With rSCAN, we obtain for α-GeTe (#160) ((0001)-plane biaxial strain: +1.5%) a reciprocal of the direction-averaged inverse hole effective mass of 0.231 mₑ, a strain energy of 3.403 meV/atom and an average of the two in-plane principal stresses (tension taken as positive) of 1.344 GPa. Measurements on GeTe (R3m) find a hole mass of 0.3 m_e (2e+20 carriers per cm³, density-of-states).

Calculations on Ga<sub>6</sub>Cr<sub>6</sub>Lu (#191) with GGA-PBE yield a magnetic moment of 0.0 Bohr magnetons per atom.